Crystal & Case & Functional & Remark & Result \\
\hline
amorphous In-Ga-Zn oxide (In:Ga:Zn = 2:2:1) & Ga atom (bonded to 4 O at 1.78 to 1.90 Å), defect-free, quenched sample 4 & LAK on r²SCAN geometries & such values missed their lab check; a learned potential made the glass & quadrupole coupling C_Q of ⁷¹Ga -25.9 MHz \\
a-InGaZnO (In:Ga:Zn = 1:2:1) & Ga atom (bonded to 5 O at 1.86 to 2.06 Å), non-defective cell, melt-quench realization 1 & HSE06 on r²SCAN geometries & such values missed their lab check; a learned potential made the glass & quadrupole coupling C_Q of ⁷¹Ga -11.7 MHz \\
InGaZnO4 in the amorphous state & Ga atom (bonded to 4 O; 3.93 Å from the defect) at an O vacancy holding two H (charge 0; as two H on metals; the missing O was bonded to 1 In, 1 Ga and 1 Zn; nearest metals Ga at 1.9 Å, Zn at 2.3 Å, In at 2.5 Å, Ga at 2.8 Å and Ga at 3.1 Å) & HSE06 on r²SCAN geometries & such values missed their lab check; a learned potential made the glass; includes a lasting rearrangement of the glass & quadrupole coupling C_Q of ⁷¹Ga -18.7 MHz \\
a-InGaO (In:Ga = 1:5) & Ga atom (bonded to 5 O; 3.99 Å from the defect) at interstitial H (charge +1; as a hydroxyl; nearest metals Ga at 2.4 Å, Ga at 2.5 Å, In at 2.5 Å, Ga at 2.8 Å and Ga at 2.9 Å) & HSE06 on r²SCAN geometries & such values missed their lab check; a learned potential made the glass & quadrupole coupling C_Q of ⁷¹Ga -16.4 MHz \\
Ga2O3 in the amorphous state & Ga atom (bonded to 4 O; 3.43 Å from the defect) at interstitial H (charge -1; as a hydroxyl; nearest metals Ga at 2.4 Å, Ga at 2.7 Å, Ga at 2.8 Å, Ga at 2.9 Å and Ga at 3.1 Å) & LAK on r²SCAN geometries & such values missed their lab check; a learned potential made the glass; metals trap two of the electrons, and in HSE06 such forms are almost never as stable as charge +1 & quadrupole coupling C_Q of ⁷¹Ga 22.7 MHz \\
a-InGaO (In:Ga = 3:1) & Ga atom (bonded to 4 O; 2.80 Å from the defect) at interstitial H (charge -1; as a hydroxyl; nearest metals Ga at 2.4 Å, Ga at 2.5 Å, In at 2.7 Å, Ga at 2.8 Å and In at 3.0 Å) & r2SCAN meta-GGA & such values missed their lab check; a learned potential made the glass; it may ionize in a larger cell; metals trap two of the electrons, and in HSE06 such forms are almost never as stable as charge +1; includes a lasting rearrangement of the glass & quadrupole coupling C_Q of ⁷¹Ga 19.9 MHz; field-gradient asymmetry η 0.48 \\
a-InGaZnO (In:Ga:Zn = 2:1:2) & Ga atom (bonded to 4 O; to 5 O without the defect; 1.76 Å from the defect) at an O vacancy (charge 0; the missing O was bonded to 1 In, 1 Ga and 2 Zn; nearest metals Zn at 1.6 Å, Ga at 1.8 Å, Zn at 1.8 Å, In at 2.9 Å and Zn at 3.4 Å) & HSE06 on r²SCAN geometries & such values missed their lab check; a learned potential made the glass & quadrupole coupling C_Q of ⁷¹Ga 16.3 MHz \\
a-InGaO (In:Ga = 1:2) & Ga atom (bonded to 6 O; 3.81 Å from the defect) at interstitial H (charge +1; as a hydroxyl; nearest metals Ga at 2.5 Å, Ga at 2.5 Å, Ga at 2.7 Å, Ga at 3.3 Å and Ga at 3.5 Å) & HSE06 on r²SCAN geometries & such values missed their lab check; a learned potential made the glass & quadrupole coupling C_Q of ⁷¹Ga -26.3 MHz \\
a-InGaZnO (In:Ga:Zn = 1:3:2) & Ga atom (bonded to 4 O; 3.48 Å from the defect) at interstitial H (charge -1; as H on metal; nearest metals In at 1.8 Å, Zn at 2.0 Å, In at 2.8 Å, Ga at 2.9 Å and Zn at 3.2 Å) & HSE06 on r²SCAN geometries & such values missed their lab check; a learned potential made the glass; usually not the lowest form at this charge & quadrupole coupling C_Q of ⁷¹Ga -10.8 MHz \\